{"compound": "BaSr(SeO3)2", "space_group": "R-3", "method": "r²SCAN", "formation energy [eV per atom]": -2.0}
{"compound": "LiMnF4", "space_group": "I41md", "method": "r2SCAN+U shifted to the HSE06 gap", "RI (long-wavelength limit)": 1.55, "electronic contribution to the dielectric constant": 2.41, "n at 589 nm": 1.58, "long-wavelength birefringence": 0.077, "double refraction for 589 nm light": 0.079, "Abbe coefficient": 27}
{"compound": "La2Ga3Al3", "space_group": "P-6m2", "method": "r²SCAN", "Bader partial charge averaged over La sites [e]": 1.32, "Bader partial charge averaged over Ga sites [e]": -0.93, "Bader partial charge averaged over Al sites [e]": 0.05}
{"compound": "GaCrRhO6", "space_group": "P42nm", "method": "r²SCAN", "mean atomic volume [Å³ per atom]": 10}